Computed values

r2SCAN+U gives BiMn3(BO3)4 [C2, no. 5] an effective mass of electrons of 3.00 m_e. r2SCAN+U+rVV10 gives KYFeCl6 [C2, no. 5] an effective mass of electrons of 9.00 m_e. r2SCAN predicts that Cu3VTe3Se [R3m, no. 160] has an effective mass of electrons of 2.20 m_e. r2SCAN+U gives Ca2CoSbO6 [P21/c] an effective mass of electrons of 17.00 m_e.